SrCu2As2(100) surface in P4/nmm, t_film = 8.5 Å by optPBE-vdW → work function 4.25 eV